orthorhombic LiMnAsO (space group Pmma) by HSE -> total magnetic moment per atom 0.00 μB per atom
rhombohedral KGdTe2 (space group R-3m), +1% uniaxial deformation along [1-100] by GGA-PBEsol (remark: doubtful: the result may have an error that comes from the set-up or the analysis) -> directionally averaged hole effective mass (harmonic mean) 0.296 m0